First-principles data

DFT (r2SCAN) run on Sc5RuIn4 in P4/mmm finished: plasma frequency = 3.48 eV, rms Fermi velocity = 4.26 ×10⁵ m/s, resistivity times mean free path = 20.2 ×10⁻¹⁶ Ω m², lowest plasma frequency = 3.06 eV, highest plasma frequency = 3.67 eV, resistivity times mean free path along best axis = 19.1 ×10⁻¹⁶ Ω m²